Computed values

When Au3In [P4/mmm] is calculated with HSE06, the calculated band gap Eg is 0.0 eV.